Calculated properties

Formula	Symmetry	Method	Result
TiVN	P4/nmm	DFT (r2SCAN)	shortest V–N distance 1.95 Å; shortest Ti–N distance 2.05 Å
C4H8F4MoN2O4Zn	P3121	r2SCAN+rVV10	shortest H–O distance 0.97 Å; shortest H–C distance 1.08 Å; shortest N–C distance 1.34 Å; shortest H–F distance 1.70 Å; shortest Mo–O distance 1.71 Å; shortest Zn–O distance 2.03 Å
TlHg2Br5	Cmcm	r2SCAN+rVV10	shortest Hg–Br distance 2.53 Å; shortest Tl–Br distance 3.10 Å
Fe2CoPt	P4/mmm	DFT (r2SCAN)	shortest Fe–Co distance 2.46 Å; shortest Fe–Pt distance 2.66 Å
CaPtInSn	Amm2	DFT (r2SCAN)	shortest Pt–Sn distance 2.75 Å; shortest Pt–In distance 2.79 Å; shortest Ca–Pt distance 3.03 Å
CrMn2SnN	P4/mmm	DFT (r2SCAN)	shortest Mn–N distance 2.05 Å; shortest Cr–N distance 2.07 Å; shortest Cr–Sn distance 2.90 Å
Ca2CuO2Cl	R-3m	DFT (r2SCAN)	shortest Cu–O distance 1.80 Å; shortest Ca–O distance 2.25 Å; shortest Ca–Cl distance 2.97 Å
Mn5S8	C2/m	DFT (r2SCAN)	shortest Mn–S distance 2.32 Å
Y6Pt2Te3Se	C2/m	r2SCAN+rVV10	shortest Y–Pt distance 2.81 Å; shortest Y–Se distance 2.94 Å; shortest Y–Te distance 3.07 Å
AgBiPdF6	P42nm	DFT (r2SCAN)	shortest Pd–F distance 2.18 Å; shortest Bi–F distance 2.25 Å; shortest Ag–F distance 2.36 Å
MgZr4Au5	P4/mmm	DFT (r2SCAN)	shortest Mg–Au distance 2.84 Å; shortest Zr–Au distance 2.96 Å
C10H16BrN2S4Sb	P-1	r2SCAN+rVV10	shortest H–C distance 1.09 Å; shortest N–C distance 1.31 Å; shortest C–S distance 1.70 Å; shortest Sb–S distance 2.49 Å; shortest H–Br distance 2.72 Å
BaSiAs3	P1	r2SCAN+rVV10	shortest Si–As distance 2.33 Å; shortest Ba–As distance 3.27 Å
TlMg(SO4)2	R-3	DFT (r2SCAN)	shortest S–O distance 1.47 Å; shortest Mg–O distance 2.06 Å; shortest Tl–O distance 2.81 Å
MnCoZn2	I4/mmm	DFT (r2SCAN)	shortest Mn–Co distance 2.58 Å; minimum Zn–Zn interatomic distance 2.58 Å
Mg7(PO4)2(OH)8	P21/c	DFT (r2SCAN)	shortest H–O distance 0.97 Å; shortest P–O distance 1.53 Å; shortest Mg–O distance 2.00 Å
VFeRh2	P4/mmm	DFT (r2SCAN)	shortest Fe–Rh distance 2.63 Å; shortest V–Rh distance 2.63 Å
MnGeF4	C2/c	r2SCAN+U	shortest Ge–F distance 2.07 Å; shortest Mn–F distance 2.08 Å
V4SiC2As	P-6m2	DFT (r2SCAN)	shortest V–C distance 2.05 Å; shortest V–As distance 2.52 Å; shortest V–Si distance 2.53 Å
TiMn3Pd12	P4/mmm	DFT (r2SCAN)	minimum Pd–Pd interatomic distance 2.73 Å; shortest Ti–Pd distance 2.73 Å; shortest Mn–Pd distance 2.75 Å
Sc8Co2In	Imm2	DFT (r2SCAN)	shortest Sc–Co distance 2.55 Å; shortest Sc–In distance 2.81 Å
Ba2AcSbO6	R-3	DFT (r2SCAN)	shortest Sb–O distance 2.00 Å; shortest Ac–O distance 2.45 Å; shortest Ba–O distance 2.74 Å
YCu2As2O4Te2	C2/m	DFT (r2SCAN)	shortest As–O distance 1.74 Å; shortest Y–O distance 2.33 Å; shortest Cu–Te distance 2.58 Å
TiRhPdIn	I-4m2	DFT (r2SCAN)	shortest Rh–In distance 2.77 Å; shortest Ti–Pd distance 2.77 Å; shortest Ti–Rh distance 2.77 Å